Calculated properties

1. Ti grain-boundary diffusion in the Σ = 11 (113)[1-10] symmetric tilt GB of FCC Ir: r2SCAN (remark: this method missed its lab check) Ti_Ir–V_Ir pair migration barrier along [1-10] 1.41 eV, Ti_Ir–V_Ir pair migration barrier along [33-2] 2.51 eV